At the DFT (PBEsol) level, La₄Zn [I4/mmm] shows a volume of 30 Å³ per atom.